Simulation summary

## thermal ALD of rhodium on Rh(111) from (1,5-cyclooctadiene)(cyclopentadienyl)rhodium and H2, doses: 10 Pa for 2 s then 100 Pa for 10 s, with 5 s purges, cod: 1,5-cyclooctadiene
a mean-field microkinetic model on r2SCAN+rVV10//rev-vdW-DF2 (worse than guessing on published processes) results
remark: this model missed its lab check; the model has no sink for the precursor's carbon, so any that stays limits growth; the slab's lower magnetic state isn't used; no growth of Rh; that may be false, as this functional puts deposition too far uphill; the cycles swing, perhaps falsely, and their mean is taken
net Rh loading per cycle at T = 200 °C: 0.14 atoms/nm²

## thermal ALD of RhSi on Si-terminated MnP-type RhSi(011) (axes b < a < c) from Rh(CH2CHCH2)3, then Si3H8, doses: 10 Pa for 2 s then 100 Pa for 10 s, with 5 s purges
a mean-field microkinetic model on r2SCAN+rVV10//rev-vdW-DF2 (worse than guessing on published processes) results
remark: this model missed its lab check; growth from the precursor alone may be false; the precursor already loosens a ligand as it lands; the model has no sink for the precursor's carbon, so any that stays limits growth; unlimited, CVD-like growth from an endless supply of gas, with solid C favoured
net Rh loading per cycle at T = 400 °C: 4.1 atoms/nm²
net Si loading per cycle at T = 400 °C: 5.4 atoms/nm²